Calculated properties

- gaseous TiCl4(thf), name: tetrachloro(tetrahydrofuran)titanium: ωB97M-V//ωB97X-D3(BJ) Cl 3p contribution to the hole orbital after ionisation without geometry relaxation 97 %, RMS radius of the orbital vacated by vertical ionization 2.1 Å